First-principles data

Sc2BiO4Br (P4/mmm), (101) surface, 3.6 Å film
functional: GGA-PBEsol
calculated band gap: 2.40 eV